Calculated properties

When an ordered monolayer of the carboxylic acid C7H6O2 (R-COOH → RCOO* + ½ H2, R = phenyl) on bare Au(111) (3.43 molecules per nm², 1 per cell) is calculated with optB88-vdW on rev-vdW-DF2 geometries (remark: not checked against measurements; noisy by about 0.05 eV; without the herringbone reconstruction), the substrate work function before coating is 5.49 eV.

When an O atom (bonded to 1 In and 3 Ga at 1.94 to 2.29 Å) in amorphous indium-gallium oxide (1:2 In:Ga) (undefected host, quenched structure no. 3) is calculated with r2SCAN with semicore states (remark: such values missed their lab check; a learned potential made the glass), the electric quadrupole coupling constant C_Q of the O-17 nucleus is 3.17 MHz.

When a near-interface O vacancy with 2 N substituting for 2 adjacent O in model 2 of a-SiO2 on a-InGaZnO4 (a-InGaZnO4 side of interface 2, d = 1.3 Å) is calculated with HISS (remark: one site in one model; a metastable level in HSE06; a nearby site is lower; a lower state of another sort isn't counted; the defect moves or rebonds away from this site; includes a wider rearrangement of the stack; an unsure charge correction; a broken-symmetry spin state; the same calculation in HSE06 missed its lab check), the (+5/+4) charge transition level above the a-InGaZnO4 VBM is 2.52 eV and the (+4/+3) charge transition level above the a-InGaZnO4 VBM is 2.34 eV.

When the reaction Si-O + H2 → Si-H + H-O of one molecule with one Si-O bond in BSG oxide with a 4:15 B-to-Si atomic ratio (simulation cell Si30B8O72) (at one 1.63 Å bond picked for a low transition state and for a low product, with the attacked Si bonded to 4 O, and the leaving O to 1 B and 1 Si at an angle of 137° to the bond) is calculated with PBE0-D3(BJ) on r2SCAN+rVV10 geometries (remark: the glass is a bond-switching model), the calculated Γ-point band gap of the cell before the molecule is introduced is 8.28 eV, the calculated Γ-point band gap of the supercell in the pre-reaction complex is 8.31 eV, the calculated Eg (Γ point, TS) is 8.05 eV and the calculated Eg(Γ) of the product cell is 8.39 eV.

When the gas-phase dissociative electron attachment e⁻ + SbCl3(PMe3) → SbCl2(PMe3) + Cl⁻ is calculated with r2SCAN-D4//ωB97X-D3(BJ) (remark: not checked against measurements), the thermodynamic threshold energy at 0 K is -0.22 eV.

We ran ωB97M-V/SMD//B3LYP-D4 with no outer waters on [Ba(OH)(H2O)7]+ in aqueous media (dodecahedral, S = 0) and found that its ε_HOMO is -9.860 eV, its LUMO energy level (E_LUMO, potentially a diffuse state) is 0.268 eV, its implicit solvation energy is -349.9 kJ/mol and its μ (center-of-mass origin) is 11.16 D.

We ran r2SCAN with semicore states on a Zn atom (bonded to 4 O at 1.94 to 2.14 Å) in amorphous gallium-zinc oxide (1:2 Ga:Zn) (undefected host, quenched structure no. 4) (remark: such values missed their lab check; a learned potential made the glass) and found that its ⁶⁷Zn NMR quadrupolar coupling parameter C_Q is -19.0 MHz.

When the band of the O-H stretch of OH bonded to Si and Zr (one mode per cell) at the reacting site after the step Zr-O-H* + Hf(NMe2)4 → Zr-O-Hf(NMe2)3* + HNMe2 (earlier: ZrCl4 binds at O-H and loses Cl as HCl, then H2O replaces the grafted group's Cl with OH, releasing HCl (three times)) on α-cristobalite SiO2(101) with 4.9 single silanols per nm² (1.6 nm² cell) is calculated with rev-vdW-DF2 (remark: not checked against measurements; the product may have lower forms), the IR intensity per cell from the dynamic dipole normal to the surface is 8.9 km/mol.

When thermal ALD of TiSi on Si-terminated TiSi(210) (axes b < c < a) from Ti(CH3)2Cp2, then SiH2I2 (doses: 10 Pa for 2 s then 100 Pa for 10 s, with 5 s purges) is calculated with a mean-field microkinetic model on optB88-vdW//rev-vdW-DF2 (worse than guessing on published processes) (remark: this model missed its lab check; growth from the precursor alone may be false; the model has no sink for the precursor's carbon, so any that stays limits growth; some by-products' volatility is assumed; no growth of TiSi, with solid SiC favoured; that may be false, as this functional puts deposition too far uphill; the cycles swing, perhaps falsely, and their mean is taken), the net growth per cycle of silicon at a deposition temperature of 400 °C is 0.21 atoms/nm² and the net growth per cycle of titanium at a deposition temperature of 400 °C is 0.10 atoms/nm².

We ran PBEsol ΔSCF on r2SCAN+rVV10 geometries on a Si atom (bonded to 4 Ta of the surface) of reacted Si2Cl6 (split into ClSi (on Ta), 5 × Cl (on Ta) and Si (on Ta)) on clean Ta(110) (coverage 0.81 × 10¹⁴ cm⁻²) (remark: not checked against measurements; other products may be lower) and found that its Si 2p3/2 binding energy shift with respect to Si bound to 3 Cl and another Si in gaseous Si2Cl6 (adsorbate-free surface's work function added) is -6.04 eV.

We ran HSE06-D3(BJ)//r2SCAN+rVV10 on the reaction Si3H8(g) → Si2H5* + SiH3* (dissociative adsorption; Si2H5 goes to the Si adatom and SiH3 to the Si rest atom) at an adatom and the nearest rest atom (bare Si and bare Si) on bare Si(111) 2×2 surface with Si adatoms (1.54 nm² surface cell) (remark: r2SCAN+rVV10 missed its lab check on barriers) and found that its E(TS) − E(adsorbed reactants) is 0.50 eV, its transition-state energy relative to the separated reactants is -0.25 eV, its ΔE‡_rev is 2.25 eV and its overall Ea (max. rise from any state to a later state) is 0.50 eV.

When the reactant complex of the gas-phase ligand exchange SiH3N(CH3)2 + In(CH3)3 → SiH2(CH3)(N(CH3)2) + InH(CH3)2 (singlet) is calculated with PBE0-D3(BJ)//ωB97X-D3(BJ) (remark: not checked against measurements), the H_rel (298 K, separated reactants as zero) is -55.7 kJ/mol.

We ran DFT-HSE06 on a nearest-neighbor Li_Zn–v_Zn pair in zinc monoxide (charge -1, spin 1, about C1 symmetry, nucleus: Zn with 4 O at 1.93 to 2.01 Å, 3.97 Å from the atom with the most spin) (remark: the isotropic part lacks core polarization) and found that its zinc-67 hyperfine interaction along the principal axis of weakest coupling is -6.82 MHz, its ⁶⁷Zn principal hyperfine coupling constant (intermediate in magnitude) is -9.74 MHz and its ⁶⁷Zn principal hyperfine coupling constant (largest in magnitude) is -10.3 MHz.

We ran DFT-PBEsol on t-phase Hf0.25Zr0.75O2 (P42/nmc) with 6.25% Al (cation-site basis) and 1.56% compensating O vacancies (O-site basis) (σ = 0, single SQS configuration, Zr23Hf7Al2O63) (remark: the same calculation in r2SCAN+rVV10 missed its lab check) and found that its energy above the polar orthorhombic phase (Pca2_1) is 6.9 meV per formula unit.

We ran LAK on r2SCAN geometries on a hydroxyl's O at interstitial H (charge -1; with two electrons trapped on metals) in amorphous 1:3:6 indium-gallium-zinc oxide (remark: such values missed their lab check; a learned potential made the glass; some sites may ionize in a larger cell; some sites include a lasting rearrangement of the glass; most sites are probably less stable than at charge +1) and found that its ¹⁷O NMR quadrupolar coupling magnitude abs(C_Q), averaged over 32 sites is 5.63 MHz, its ¹⁷O NMR quadrupolar coupling magnitude abs(C_Q), lowest of 32 sites is 3.84 MHz, its upper end of the range of ¹⁷O C_Q magnitudes across 32 sites is 7.21 MHz, its 1σ dispersion in the magnitude of C_Q (e²qQ/h) for ¹⁷O over 32 sites is 0.91 MHz, its unsigned ¹⁷O QCC (C_Q), avg. of the 7 O(1 Ga, 1 Zn) sites is 6.14 MHz and its unsigned ¹⁷O QCC (C_Q), avg. of the 9 O(1 Ga, 2 Zn) sites is 5.30 MHz.

When amorphous TaB2 with one Ta atom replaced by Pd (site average) is calculated with PBEsol on r2SCAN geometries (remark: not checked against measurements; a learned potential made the glass; only 2 sites gave a value; sites were chosen for an easy hop of the host's atom), the binding energy of the solute–V_Ta pair at neighbouring sites (positive = bound) is 0.08 eV and the difference in vacancy-mediated diffusion activation energy from Ta self-diffusion, taken as barrier difference less vacancy binding energy is -1.89 eV.